{"compound": "gas-phase reaction P(tBu)3 → P(tBu)2 + tBu", "method": "PBE0-D3(BJ)", "bond dissociation enthalpy (BDE) at 298 K [kJ mol⁻¹]": 205.6, "molar reaction entropy Δ_rS_m at 298 K and 1 bar [J/(mol K)]": 238}
{"compound": "gas-phase reaction Ti(NMe2)3(OiPr) → Ti(NMe2)3 + OiPr", "method": "ωB97M-V//PBE0-D3(BJ)", "remark": "not checked against measurements; unsure, as CCSD(T) disagrees", "bond dissociation enthalpy (BDE) at 298 K [kJ mol⁻¹]": 431.5, "reaction Gibbs energy, ΔrG, at T = 298 K and p = 1 bar [kJ mol⁻¹]": 378, "reaction Gibbs energy, ΔrG, at T = 500 K and p = 1 bar [kJ mol⁻¹]": 339, "reaction Gibbs energy, ΔrG, at T = 700 K and p = 1 bar [kJ mol⁻¹]": 301}
{"compound": "gas-phase reaction SnH3Cl → SnH3 + Cl", "method": "PBE0-D3(BJ)", "bond dissociation enthalpy (BDE) at 298 K [kJ mol⁻¹]": 384.4, "molar reaction entropy Δ_rS_m at 298 K and 1 bar [J/(mol K)]": 129}
{"compound": "gas-phase reaction PCl2(OtBu) → PCl2 + OtBu", "method": "PBE0-D3(BJ)", "remark": "not checked against measurements", "bond dissociation enthalpy (BDE) at 298 K [kJ mol⁻¹]": 339.0, "molar reaction entropy Δ_rS_m at 298 K and 1 bar [J/(mol K)]": 188}
{"compound": "the gas-phase reaction AuCl → Au + Cl", "method": "PBE0-D3(BJ)", "remark": "not checked against measurements", "bond dissociation enthalpy (BDE) at 298 K [kJ mol⁻¹]": 285.9, "molar reaction entropy Δ_rS_m at 298 K and 1 bar [J/(mol K)]": 94}
{"compound": "gas-phase reaction AlMeCl2(OMe2) → AlMeCl2 + Me2O", "method": "PBE0-D3(BJ)", "remark": "this method missed its lab check", "bond dissociation enthalpy (BDE) at 298 K [kJ mol⁻¹]": 111.5, "molar reaction entropy Δ_rS_m at 298 K and 1 bar [J/(mol K)]": 157}
{"compound": "gas-phase reaction Se(NEtMe)2 → Se(NEtMe) + NEtMe", "method": "CCSD(T)//PBE0-D3(BJ)", "remark": "not checked against measurements", "bond dissociation enthalpy (BDE) at 298 K [kJ mol⁻¹]": 182.5}
{"compound": "gas-phase reaction AgI → Ag + I", "method": "ωB97M(2)//PBE0-D3(BJ)", "bond dissociation enthalpy (BDE) at 298 K [kJ mol⁻¹]": 237.4}
{"compound": "gas-phase reaction WCl2(NH2)4 → WCl(NH2)4 + Cl", "method": "r²SCAN-D4//PBE0-D3(BJ)", "bond dissociation enthalpy (BDE) at 298 K [kJ mol⁻¹]": 264.0}
{"compound": "gas-phase reaction SbCl2(hmds) → SbCl2 + hmds", "system": "hmds: bis(trimethylsilyl)amido", "method": "PBE0-D3(BJ)", "remark": "not checked against measurements", "bond dissociation enthalpy (BDE) at 298 K [kJ mol⁻¹]": 299.1, "molar reaction entropy Δ_rS_m at 298 K and 1 bar [J/(mol K)]": 220}
{"compound": "gas-phase reaction GeH3(iBu) → GeH3 + iBu", "method": "PBE0-D3(BJ)", "bond dissociation enthalpy (BDE) at 298 K [kJ mol⁻¹]": 303.7, "molar reaction entropy Δ_rS_m at 298 K and 1 bar [J/(mol K)]": 172}
{"compound": "the gas-phase reaction Ru(hfac)2(CO)2 → Ru(hfac)2(CO) + CO", "system": "hfac: hexafluoroacetylacetonato", "method": "ωB97M(2)//PBE0-D3(BJ)", "remark": "this method missed its lab check", "bond dissociation enthalpy (BDE) at 298 K [kJ mol⁻¹]": 180.4}
{"compound": "gas-phase reaction In(OiPr) → In + OiPr", "method": "ωB97M(2)//PBE0-D3(BJ)", "remark": "not checked against measurements; spin-orbit coupling is treated only roughly", "bond dissociation enthalpy (BDE) at 298 K [kJ mol⁻¹]": 345.4}
{"compound": "gas-phase reaction NbF5(C2H4) → NbF5 + C2H4", "method": "PBE0-D3(BJ)", "remark": "not checked against measurements", "bond dissociation enthalpy (BDE) at 298 K [kJ mol⁻¹]": 31.4, "molar reaction entropy Δ_rS_m at 298 K and 1 bar [J/(mol K)]": 137}
{"compound": "the gas-phase reaction SiMe3(SiMe3) → SiMe3 + SiMe3", "method": "ωB97M-V//PBE0-D3(BJ)", "bond dissociation enthalpy (BDE) at 298 K [kJ mol⁻¹]": 338.4, "reaction Gibbs energy, ΔrG, at T = 298 K and p = 1 bar [kJ mol⁻¹]": 283, "reaction Gibbs energy, ΔrG, at T = 500 K and p = 1 bar [kJ mol⁻¹]": 243, "reaction Gibbs energy, ΔrG, at T = 700 K and p = 1 bar [kJ mol⁻¹]": 204}
{"compound": "gas-phase reaction RhCp(CO)(py) → RhCp(CO) + pyridine", "system": "py: pyridine", "method": "ωB97M(2)//PBE0-D3(BJ)", "remark": "not checked against measurements; a ground state's spin is unsure", "bond dissociation enthalpy (BDE) at 298 K [kJ mol⁻¹]": 163.0}